According to r2SCAN+rVV10, substitutional S on the O site near the interface of amorphous HfO2 on monolayer WS2 (1.3 Å from interface 1 in a-HfO2, coordinated by 3 Hf) (remark: one site in one model; includes a wider rearrangement of the stack; the same calculation in HSE06 missed its lab check) has a +2/0 transition energy above the valence-band top of single-layer WS2 of 0.36 eV.